| crystal | functional | result |
|---|---|---|
| SrS(100)/SiSe2(010) interface | r²SCAN+rVV10 with HSE06 band edges | ΔEv (film relative to the substrate) 1.30 eV; ΔEc (film relative to the substrate) 2.06 eV |
| LaRu2(100) on top of CaO(100) | r²SCAN+rVV10 | minimum atom–atom distance between film and substrate 2.11 angstrom; interface dipole 1.92 eV |
| P63/mmc Mg(0001) on Cmcm TiSi2(010) | r²SCAN+rVV10 | minimum atom–atom distance between film and substrate 2.64 angstrom; contact potential difference Φ(film) − Φ(substrate) -1.39 eV |
| hexagonal Co(10-10) on top of Lu2Si2O7(110) | r²SCAN+rVV10 | minimum atom–atom distance between film and substrate 2.09 angstrom; interface dipole 1.01 eV |